Within r2SCAN+D3(BJ), Ta3S2 (tantalum sulfide) (I4/mmm, #139) is found to have a unit-cell parameter a of 3.305 Å and a length of lattice vector c of 15.52 Å.

Within PBEsol+DMFT, Ni7SiAl8 (Fd-3m, #227) (two widely spaced dopants) is found to have a highest long-lived on-site d-electron moment in the paramagnetic (PM) phase of 0.035 μ_B and a largest equal-time local magnetic moment of any d shell of 0.931 μ_B.

Within DFT-r2SCAN, Al-site Se in aluminium oxide (Al2O3) (Pbcn, #60) (site fraction 1/16) is found to have a substitutional energy of 10.35 eV.

Within DFT (LDA), a neutral Cu vacancy (12-fold site) in Cu7Zn2 (P-62m) (27-atom cell) is found to have a DOS near EF (about ±0.4 eV) of 0.286 states/eV per atom.

Within DFT-r2SCAN, La2LuScO6 (P-6m2) is found to have a unit-cell parameter a of 3.786 Å and a length of lattice vector c of 12.58 Å.

Pd2CoNiGe2 (P-4m2) was studied in DFT (LDA) (remark: doubtful: it includes the strain energy of another functional's geometry), where its energy relative to the composition-weighted average of PdNiGe and PdCoGe in their P4/nmm forms equals -17.52 meV per atom.

Te-site I in Sn2AsTe (R-3m, #166) (site fraction 1/7) was studied in DFT-PBEsol, where its DOS near EF (about ±0.4 eV) equals 0.450 states/eV per atom.

Within HSEsol+SOC, the Pt-Au-Ag-Zn compound PtAuAgZn (P4mm, #99) is found to have a calculated band gap of 0.00 eV.